| compound | space group | functional | calculated band gap including spin-orbit coupling [eV] |
|---|---|---|---|
| monoclinic BaAu11Ga | C2/m | r²SCAN | 0.00 |
| LaY2Bi3 | Immm | HSE06 | 0.00 |
| orthorhombic Sr2PdPtIn4 | Amm2 | r²SCAN | 0.00 |
| monoclinic Cu2Au3Zn4 | C2/m | r²SCAN | 0.00 |
| NbWSe5 | P21/m | HSE06 | 0.00 |
| MnFePt4Ga2 | P4/mmm | r²SCAN | 0.00 |
| cubic CuSnSb | F-43m | HSE06 | 0.00 |
| hexagonal La5AgBi3 | P6_3/mcm | r²SCAN+rVV10 | 0.00 |